ordered Ba0.5Ca0.5NbB4 (Immm); PET-MAD-S 1.6 (machine-learned potential); bulk modulus 165 GPa
InY2LaN (P4/mmm); GGA-PBEsol; bulk modulus 85 GPa
KLiSe (Pnma); PET-OMAD-S (machine-learned potential); bulk modulus 25 GPa
NbTi2N3 (Immm); GGA-PBEsol; bulk modulus 312 GPa
HfTiInN (P-3m1); GGA-PBEsol; bulk modulus 152 GPa
WAlGaO6 (P-31c); GGA-PBEsol; bulk modulus 202 GPa
AuIn2ScO6 (P-1); GGA-PBEsol; bulk modulus 167 GPa
V2HfC3 (P-3m1); SevenNet-l3i5 (machine-learned potential); bulk modulus 289 GPa
ordered Cs1.5Na0.5Mo0.5W0.5O4 (P3m1); LC-ωPBE; bulk modulus 23 GPa
AuLaO (P4/nmm); GGA-PBEsol; bulk modulus 84 GPa
AlTiB4 (P6/mmm), 1 + 1 superlattice; PET-MAD-S 1.6 (machine-learned potential); bulk modulus 197 GPa
RhRbCs2F6 (R-3); r²SCAN (remark: doubtful); bulk modulus 39 GPa